formula & functional & shortest bond from adsorbate Cl to surface Ir [Å] & Cl-H bond length within the adsorbate [Å] \\
\hline
HCl on the (111) surface of iridium & rev-vdW-DF2 & 2.64 & 1.31 \\